With r2SCAN-L, we obtain for HfSe4 in P4/mcc a density of states within about 0.4 eV of the Fermi energy of 0.122 states/eV per atom.